Simulation summary

r2SCAN+rVV10 predicts that RbYbI3 (Pnma) has a calculated least direct gap of 0.88 eV and a calculated band gap with spin-orbit coupling of 0.36 eV.
hybrid DFT (HSE06) gives C16H12N2NiO5 (P-1) a calculated least direct gap of 3.56 eV.
hybrid DFT (HSE06) predicts that AsOsSb (Pmn2_1) has a calculated least direct gap of 1.53 eV, a calculated band gap with spin-orbit coupling of 1.01 eV and a calculated least direct gap with spin-orbit coupling of 1.42 eV.
hybrid DFT (HSE06) gives La2S2Te (Immm) a calculated least direct gap of 3.00 eV, a calculated band gap with spin-orbit coupling of 2.69 eV and a calculated least direct gap with spin-orbit coupling of 2.87 eV.
hybrid DFT (HSE06) predicts that Gd6FeCl10 (P-1) has a calculated least direct gap of 1.02 eV.
hybrid DFT (HSE06) predicts that Ca2O8Sb2 (P-1) has a calculated least direct gap of 4.54 eV, a calculated band gap with spin-orbit coupling of 4.54 eV and a calculated least direct gap with spin-orbit coupling of 4.54 eV.
hybrid DFT (HSE06) gives Br2Cu3F6Sn (C2/m) a calculated least direct gap of 0.66 eV.
r2SCAN+U predicts that O10UV3 (P-1) has a calculated least direct gap of 0.95 eV and a calculated band gap with spin-orbit coupling of 0.94 eV.
hybrid DFT (HSE06) gives Ba4BiBr2P (P2/m) a calculated least direct gap of 1.22 eV, a calculated band gap with spin-orbit coupling of 0.91 eV and a calculated least direct gap with spin-orbit coupling of 0.91 eV.
hybrid DFT (HSE06) predicts that MoSe2Te2W (P-6m2) has a calculated least direct gap of 0.62 eV, a calculated band gap with spin-orbit coupling of 0.30 eV and a calculated least direct gap with spin-orbit coupling of 0.30 eV.
hybrid DFT (HSE06) gives CuMgMn4O8 (P1) a calculated least direct gap of 2.06 eV.
hybrid DFT (HSE06) gives MnO6Pd (P1) a calculated least direct gap of 1.98 eV.
hybrid DFT (HSE06) gives C22H12N4 (P-1) a calculated least direct gap of 1.11 eV and a calculated band gap with spin-orbit coupling of 1.09 eV.
hybrid DFT (HSE06) gives Ba3F12Y2 (P4/mbm) a calculated least direct gap of 9.40 eV and a calculated band gap with spin-orbit coupling of 9.39 eV.
r2SCAN+U gives Bi2F12Mn (P1) a calculated least direct gap of 1.97 eV and a calculated band gap with spin-orbit coupling of 1.94 eV.
DFT (r2SCAN) gives HLaTe (P-6m2) a calculated least direct gap of 2.43 eV and a calculated band gap with spin-orbit coupling of 2.01 eV.
hybrid DFT (HSE06) predicts that C10H18O4S2 (P2_1/c) has a calculated least direct gap of 5.94 eV and a calculated band gap with spin-orbit coupling of 5.91 eV.
hybrid DFT (HSE06) predicts that BaGa2O4 (P63) has a calculated least direct gap of 4.84 eV and a calculated band gap with spin-orbit coupling of 4.83 eV.
hybrid DFT (HSE06) gives Ba3CeP6Th2 (C2/m) a calculated least direct gap of 1.06 eV, a calculated band gap with spin-orbit coupling of 0.82 eV and a calculated least direct gap with spin-orbit coupling of 0.92 eV.
hybrid DFT (HSE06) predicts that HoN5Sm4 (I4) (remark: 4f levels left out) has a calculated least direct gap of 0.97 eV.
hybrid DFT (HSE06) predicts that NbO4Rh (I4_1md) has a calculated least direct gap of 2.52 eV and a calculated band gap with spin-orbit coupling of 2.50 eV.
hybrid DFT (HSE06) predicts that HgLaRbS3 (Cmcm) has a calculated least direct gap of 2.79 eV, a calculated band gap with spin-orbit coupling of 2.77 eV and a calculated least direct gap with spin-orbit coupling of 2.77 eV.
DFT (r2SCAN) predicts that B3HoLi6O9 (P2_1/c) (remark: 4f levels left out) has a calculated least direct gap of 5.42 eV.
hybrid DFT (HSE06) gives PaPm2Rb2Se6 (C2/m) (remark: 4f levels left out) a calculated least direct gap of 2.05 eV.
hybrid DFT (HSE06) gives CuO3PbY (Cmcm) a calculated least direct gap of 3.28 eV, a calculated band gap with spin-orbit coupling of 2.82 eV and a calculated least direct gap with spin-orbit coupling of 3.10 eV.
r2SCAN+rVV10 gives Pb3Se6Sn2Sr (C2/m) a calculated least direct gap of 0.58 eV and a calculated band gap with spin-orbit coupling of 0.38 eV.
hybrid DFT (HSE06) predicts that Ca3TaN3 (Cmcm) has a calculated least direct gap of 1.19 eV, a calculated band gap with spin-orbit coupling of 1.19 eV and a calculated least direct gap with spin-orbit coupling of 1.19 eV.
hybrid DFT (HSE06) gives BaFNaSe (P4/nmm) a calculated least direct gap of 3.85 eV, a calculated band gap with spin-orbit coupling of 3.71 eV and a calculated least direct gap with spin-orbit coupling of 3.71 eV.
r2SCAN+rVV10 gives BaCdHSb (P4/nmm) a calculated least direct gap of 0.10 eV and a calculated band gap with spin-orbit coupling of 0.00 eV.
hybrid DFT (HSE06) gives IrLiO8S2 (C2/m) a calculated least direct gap of 3.65 eV, a calculated band gap with spin-orbit coupling of 3.62 eV and a calculated least direct gap with spin-orbit coupling of 3.63 eV.
hybrid DFT (HSE06) gives Br2PuSe2 (P-1) a calculated least direct gap of 0.94 eV.
hybrid DFT (HSE06) gives Gd4Hf3O12 (P-1) a calculated least direct gap of 5.87 eV and a calculated band gap with spin-orbit coupling of 5.79 eV.